Calculated properties

Crystal  Symmetry  System  Theory  Remark  Result
BaPdSb2  P21/m  -  optB88-vdW  -  density of states N(E) averaged over approximately EF ± 0.4 eV 0.419 states/eV per atom
AgN2NaO4(100) surface  Fdd2  3.8 Å thick film  PBEsol  -  VBM depth below vacuum 5.79 eV
CsLiMgS2(100) surface  I-4m2  4.2 Å thick film  r2SCAN  -  γ_surf 0.46 J m⁻²
Pd3Zr  Pm-3m  neutral antisite Pd on the Zr sublattice (Pd_{Zr}), supercell size: 32 atoms, chemical potential limit: Pd-rich  revTPSS  doubtful: it includes the strain energy of another functional's geometry  E_form -0.99 eV